Calculated properties

When Ca2Ag4ZnGa3 [P-4m2, tetragonal] is calculated with HISS, the DOS near E_F (about ±0.4 eV) is 0.371 states/eV per atom.
We ran HSE06 on PdNb2S6 [C2/m] and found that its DOS near E_F (about ±0.4 eV) is 0.072 states/eV per atom.
We ran r2SCAN+SOC on the neutral La vacancy (V_La) (14-fold site) in La3Pt2Pd2Ge4 [Immm, orthorhombic] (33 atoms/cell) and found that its DOS near E_F (about ±0.4 eV) is 0.588 states/eV per atom.
When LaPtNiAl [R3m, rhombohedral] is calculated with HSE06, the DOS near E_F (about ±0.4 eV) is 0.467 states/eV per atom.
We ran HSE12s on a substitutional Mn impurity at the Ru site (Mn_Ru) in RuIr3 [P63/mmc, hexagonal] (1/6 substitution) and found that its DOS near E_F (about ±0.4 eV) is 0.753 states/eV per atom, its near-E_F spin polarization is 24.34 %, its total magnetization of the cell is 2.777 μ_B and its maximum spin magnetic moment on a single atom is 4.338 μ_B.
We ran r2SCAN+rVV10 on YMnC2 [P63/mmc, hexagonal] and found that its DOS near E_F (about ±0.4 eV) is 0.332 states/eV per atom, its near-E_F spin polarization is 10.14 % and its maximum spin magnetic moment on a single atom is 2.935 μ_B.
When a substitutional Ga impurity at the B site (Ga_B) in LaOs2B2 [Fddd, orthorhombic] (1/12 substitution) is calculated with HSE12s, the DOS near E_F (about ±0.4 eV) is 0.323 states/eV per atom.
We ran vdW-DF-cx on Ti substituting for Ca (next to 12 Al, 3 Ba and 1 Ca) in BaCa3Al8 [P3m1] (1 in 9) and found that its DOS near E_F (about ±0.4 eV) is 0.525 states/eV per atom, its near-E_F spin polarization is -0.01 %, its total magnetization of the cell is 0.751 μ_B and its maximum spin magnetic moment on a single atom is 0.649 μ_B.
When Al27Cu2Ni16 [R3m, rhombohedral] (distant pair) is calculated with PBEsol, the DOS near E_F (about ±0.4 eV) is 0.257 states/eV per atom and the E_int of the pair (< 0 for attraction) is -0.004 eV.
We ran HSEsol on a substitutional K impurity at the Ba site (K_Ba) (site 1 of 2) in Ba3LaTe4 [Cmmm, orthorhombic] (1/12 substitution) and found that its DOS near E_F (about ±0.4 eV) is 0.252 states/eV per atom.
When Te substituting for P in Ni8In2P [P4/mmm] (1 in 4) is calculated with BEEF-vdW, the DOS near E_F (about ±0.4 eV) is 0.812 states/eV per atom.
When Ga substituting for Zn in Sc4Zn [I4/mmm] (1 in 5) is calculated with r2SCAN, the DOS near E_F (about ±0.4 eV) is 1.323 states/eV per atom.
We ran HSEsol on Sc2CoSi2 [P4/mbm, tetragonal] and found that its DOS near E_F (about ±0.4 eV) is 0.458 states/eV per atom.
We ran PBEsol on Li substituting for Ag in LaYAgZn [F-43m] (1 in 8) and found that its DOS near E_F (about ±0.4 eV) is 1.018 states/eV per atom.
When a substitutional Sb impurity at the Ir site (Sb_Ir) in IrGe4 [P3121, trigonal] (1/6 substitution) is calculated with PBEsol, the DOS near E_F (about ±0.4 eV) is 0.308 states/eV per atom.
We ran OFR2 on Ag substituting for Ni (site 4 of 5) in PtNi7Ge8 [Cm] (1 in 14) and found that its DOS near E_F (about ±0.4 eV) is 0.346 states/eV per atom.
When Ca3Tl4Al2 [C2/m, monoclinic] is calculated with r2SCAN+rVV10, the DOS near E_F (about ±0.4 eV) is 0.364 states/eV per atom.
We ran LDA on Mg5Si3 [I4/mcm] and found that its DOS near E_F (about ±0.4 eV) is 0.344 states/eV per atom.
We ran BEEF-vdW on Ca2GaAl [Cmcm] and found that its DOS near E_F (about ±0.4 eV) is 0.625 states/eV per atom.
When Zr2TiPt4Si4 [Immm, orthorhombic] is calculated with HISS, the DOS near E_F (about ±0.4 eV) is 0.142 states/eV per atom and the mixing enthalpy with respect to Immm Zr3Pt4Si4 and Immm Ti3Pt4Si4 is 34.68 meV/atom.
When a neutral Ru-on-W antisite (Ru_W) in W2Ru5Ir [I4/mmm, tetragonal] (32 atoms/cell) is calculated with r2SCAN+SOC, the DOS near E_F (about ±0.4 eV) is 0.812 states/eV per atom.
When a substitutional Sn impurity at the Si site (Sn_Si) in beta-zirconium monosilicide (1/12 substitution) is calculated with LDA, the DOS near E_F (about ±0.4 eV) is 0.366 states/eV per atom.
When Ti2Ir2Co2ZnAl [P-4m2] is calculated with PBEsol, the DOS near E_F (about ±0.4 eV) is 0.459 states/eV per atom, the near-E_F spin polarization is 38.46 % and the maximum spin magnetic moment on a single atom is 0.559 μ_B.
When a neutral Ca vacancy (next to 4 Ca and 12 Pd) in Ca3MgPd8 [P1] (36-atom cell) is calculated with r2SCAN, the DOS near E_F (about ±0.4 eV) is 0.498 states/eV per atom.